Computed values

At the PET-MAD corrected by r²SCAN, by classical dynamics level, BeV2O6 in C2/c shows a mean CLTE (300 to 800 K) of 25.2 10⁻⁶/K.